(101)-oriented α-cristobalite SiO2 with a single-silanol surface concentration of 4.9 × 10¹⁴ cm⁻², F atom (bonded to Al; accepting an H bond from O; one of 2 alike) of intact adsorbed AlF3, surface coverage 0.61 nm⁻² / r2SCAN ΔSCF on r2SCAN+rVV10 geometries (remark: its lab check passed, but had no case like this) / F 1s XPS peak position on a binding-energy scale zeroed at the adsorbate-free surface's vacuum level and calibrated with one measured line: 691.52 eV
pristine p(2×2)-reconstructed Si(100) with buckled dimers, F atom (bonded to Ta; F-Ta 1.83 Å) of intact adsorbed TaF5, surface coverage 0.85 nm⁻² / r2SCAN ΔSCF on r2SCAN+rVV10 geometries (remark: its lab check passed, but had no case like this; partly dissociated, with a bond stretched by over 18%; less sure, as electrons probably drifted into a level that the hole pulls down) / F 1s XPS peak position on a binding-energy scale zeroed at the adsorbate-free surface's vacuum level and calibrated with one measured line: 691.50 eV
pristine am-InGaZnO4 surface, F atom (in a molecule with no bond to the surface; bonded to H; donating an H bond to O) of intact adsorbed HF, surface coverage 0.86 nm⁻² / PBEsol ΔSCF on r2SCAN+rVV10 geometries (remark: its lab check passed, but had no case like this; one small patch, and a learned potential made the glass; at best metastable, as a reacted form is lower) / F 1s XPS peak position on a binding-energy scale zeroed at the adsorbate-free surface's vacuum level and calibrated with one measured line: 690.63 eV
a-Al2O3 with F coverage of 7.2 nm⁻², surface F atom (bonded to 2 Al; 2.4 Å below the adsorbate-free surface's top heavy atom) beside reacted BCl3 (split into BCl2 (on O) and Cl (on Al)), surface coverage 0.90 nm⁻² / r2SCAN ΔSCF on r2SCAN+rVV10 geometries (remark: its lab check passed, but had no case like this; one small patch, and a learned potential made the glass; the surface is metastable, as it has a lower form; other products may be lower) / F 1s XPS peak position on a binding-energy scale zeroed at the adsorbate-free surface's vacuum level and calibrated with one measured line: 693.03 eV
a-HfO2 functionalized with OH at 6.7 groups/nm², F atom (bonded to Si; accepting an H bond from O; one of 2 alike) of intact adsorbed SiF4, surface coverage 0.84 nm⁻² / PBEsol ΔSCF on r2SCAN+rVV10 geometries (remark: its lab check passed, but had no case like this; one small patch, and a learned potential made the glass) / F 1s XPS peak position on a binding-energy scale zeroed at the adsorbate-free surface's vacuum level and calibrated with one measured line: 689.89 eV
bare W(110) slab, F atom (in FS; bonded to S) of reacted SF6 (split into FS (on W) and 5 × F (on W)), surface coverage 0.88 nm⁻² / r2SCAN ΔSCF on r2SCAN+rVV10 geometries (remark: its lab check passed, but had no case like this; other products may be lower) / F 1s BE (vs. E_F, one-point calibration to experiment): 682.83 eV
bixbyite-phase In2O3 (111) surface after fluorination (3.4 × 10¹⁴ bridging F atoms/cm²), surface F atom (bonded to 2 In; level with the surface's top heavy atom; one of 3 alike) / PBEsol ΔSCF on r2SCAN+rVV10 geometries (remark: its lab check passed, but had no case like this) / F 1s binding energy (referenced to the vacuum level, calibrated to one measured line): 689.25 eV
bare Ru(0001) slab, F atom (bonded to Ta, and to Ru of the surface; one of 3 alike) of intact adsorbed TaF5, surface coverage 0.99 nm⁻² / r2SCAN ΔSCF on r2SCAN+rVV10 geometries (remark: its lab check passed, but had no case like this) / F 1s BE (vs. E_F, one-point calibration to experiment): 684.44 eV
clean Si-Co-Si trilayer-terminated CoSi2(111), F atom (in C4F5; bonded to C; one of 5 alike) of reacted hexafluorobutadiene (split into C4F5 (on Co and Si) and F (on Si)), surface coverage 0.91 nm⁻² / RPBE ΔSCF on r2SCAN+rVV10 geometries (remark: its lab check passed, but had no case like this; other products may be lower) / F 1s BE (vs. E_F, one-point calibration to experiment): 685.30 eV
gaseous phosphorus pentafluoride (PF5), F atom (bonded to P; F-P 1.54 Å; one of 3 alike), free molecule / HSE06 ΔSCF on r2SCAN+rVV10 geometries / F 1s binding energy (referenced to the vacuum level, calibrated to one measured line): 695.27 eV / F 1s XPS chemical shift referenced to the F atom bonded to H in the free HF molecule: 0.96 eV
bare TiN(100) surface, F atom (in F5Mo; bonded to Mo, and to Ti of the surface; one of 4 alike) of the adsorbed product of the step MoF6 → MoF5* + F*, surface coverage 0.86 nm⁻² / RPBE ΔSCF on r2SCAN+rVV10 geometries (remark: its lab check passed, but had no case like this; the program warned about the relaxation's electronic state; may be in another magnetic state; the product may have lower forms) / F 1s BE (vs. E_F, one-point calibration to experiment): 684.29 eV
Ir(111), with a quarter layer of O in fcc hollows (2×2), F atom (bonded to C; one of 3 alike) of intact adsorbed CF3COOH, coverage 0.98 per nm² / r2SCAN ΔSCF on r2SCAN+rVV10 geometries (remark: its lab check passed, but had no case like this; at best metastable, as a reacted form is lower; a bond of the surface opens) / F 1s BE (vs. E_F, one-point calibration to experiment): 687.01 eV
sandwich of non-crystalline HfO2 between TiN(001) slabs (oxygen content raised by 5.2 atoms per nm²), added F atom (bonded to 5 Ti at 2.17 to 2.38 Å; 2.3 Å into the electrode from the electrode's outer plane) at interstitial F (2.3 Å into the electrode from the electrode's outer plane) in a stack / r2SCAN ΔSCF (remark: atoms' shifts narrowly missed their lab check; one small model of the interface; the stack has a lower, rebuilt form; includes a wider rearrangement of the stack; atoms move off their sites; a lower structure may be missing) / F 1s BE (vs. E_F, calibrated to one measured line): 686.41 eV
bare InP(110) surface, F atom (bonded to In of the surface) of reacted XeF2 (split into Xe (with no bond to the surface), F (on P) and F (on In)), surface coverage 0.68 nm⁻² / r2SCAN ΔSCF on r2SCAN+rVV10 geometries (remark: its lab check passed, but had no case like this; other products may be lower) / F 1s XPS peak position on a binding-energy scale zeroed at the adsorbate-free surface's vacuum level and calibrated with one measured line: 687.49 eV
rutile SnO2(110) fluorinated to 4.7 bridging and 4.7 terminal F atoms nm⁻², surface F atom (bonded to 2 Sn; 0.8 Å below the surface's top heavy atom; one of 6 alike) / r2SCAN ΔSCF on r2SCAN+rVV10 geometries (remark: its lab check passed, but had no case like this) / F 1s binding energy (referenced to the vacuum level, calibrated to one measured line): 693.46 eV
a-Si3N4 surface at coverages of 4.3 nm⁻² for NH2 and 4.3 nm⁻² for NH, F atom (bonded to Si of the surface) of reacted SiF4 (split into F3Si (on N) and F (on Si)), surface coverage 0.86 nm⁻² / PBEsol ΔSCF on r2SCAN+rVV10 geometries (remark: its lab check passed, but had no case like this; one small patch, and a learned potential made the glass; the surface is metastable, as it has a lower form; other products may be lower) / F 1s XPS peak position on a binding-energy scale zeroed at the adsorbate-free surface's vacuum level and calibrated with one measured line: 689.78 eV